Compound; Space group; measured; Functional; Result
Hf6NiGaSb; P-6; -; r²SCAN; "volumetric mass density 12.29 g/cm³; energy relative to the most stable decomposition products 0 meV per atom; cohesive energy per atom 5.84 eV/atom; D(EF) 0.61 per eV per atom"
B1 Co2 Re3 Ta3; P6̄2m, #189; -; r²SCAN; "volumetric mass density 16.58 g/cm³; energy relative to the most stable decomposition products 150 meV per atom; cohesive energy per atom 7.20 eV/atom; D(EF) 0.54 per eV per atom"
Ba2 O6 Sn1 Ti1; Fm3̄m, #225; -; r²SCAN; "volumetric mass density 6.66 g/cm³; energy relative to the most stable decomposition products -2 meV per atom; cohesive energy per atom 5.84 eV/atom"
O3 Sn2 Ti14; C2/m, #12; -; r²SCAN; "volumetric mass density 5.50 g/cm³; energy relative to the most stable decomposition products 17 meV per atom; cohesive energy per atom 5.33 eV/atom; D(EF) 0.57 per eV per atom"
F1 La1 Ru1 Si1; P4/nmm, #129; -; r²SCAN; "volumetric mass density 6.68 g/cm³; energy relative to the most stable decomposition products 31 meV per atom; cohesive energy per atom 6.02 eV/atom; D(EF) 0.33 per eV per atom"
AlB2-type HfB₂; P6/mmm, #191; density = 11.1 g/cm³, cohesive energy = 494 kcal/mol (derived from the formation enthalpy); r²SCAN; "volumetric mass density 11.21 g/cm³; energy relative to the most stable decomposition products -271 meV per atom; cohesive energy per atom 7.32 eV/atom; D(EF) 0.09 per eV per atom"
O1 Ta1 Ti3; Pm3̄m, #221; -; r²SCAN; "volumetric mass density 7.86 g/cm³; energy relative to the most stable decomposition products 72 meV per atom; cohesive energy per atom 6.12 eV/atom; D(EF) 0.45 per eV per atom"
corundum-type In2O3; R-3c; "density = 7.31 g/cm³ (corundum type, calculated from cell); In2O3 (cubic, Ia-3): cohesive energy = 4.4626 eV per atom (0 K)"; r²SCAN; "volumetric mass density 7.23 g/cm³; energy relative to the most stable decomposition products 21 meV per atom; cohesive energy per atom 4.49 eV/atom"
Ta4Ni4B3; P-6m2; -; r²SCAN; "volumetric mass density 12.60 g/cm³; energy relative to the most stable decomposition products 339 meV per atom; cohesive energy per atom 6.56 eV/atom; D(EF) 0.51 per eV per atom"
B10 Ni11 Ta12; P6̄m2, #187; -; r²SCAN; "volumetric mass density 12.60 g/cm³; energy relative to the most stable decomposition products 292 meV per atom; cohesive energy per atom 6.68 eV/atom; D(EF) 0.46 per eV per atom"
L10 CoNi; P4/mmm; -; r²SCAN; "volumetric mass density 9.19 g/cm³; energy relative to the most stable decomposition products 12 meV per atom; cohesive energy per atom 4.70 eV/atom; D(EF) 0.62 per eV per atom"
Bi1 Ga1 Ge10 O24; Cmm2, #35; -; r²SCAN; "volumetric mass density 6.60 g/cm³; energy relative to the most stable decomposition products 37 meV per atom; cohesive energy per atom 4.84 eV/atom"